Computed values

According to BEEF-vdW on rev-vdW-DF2 geometries, an ordered monolayer of the phosphonic acid C10H6F17O3P (R-PO(OH)2 → RPO3H* + ½ H2, R = 1H,1H,2H,2H-perfluorodecyl) on bare Cu(100) (2.25 molecules per nm², 1 per cell) (remark: not checked against measurements) has an average reaction energy per adsorbate (uncoated surface and gas as reference, negative = favourable) of -1.77 eV and a bare-surface work function Φ0 of 4.73 eV.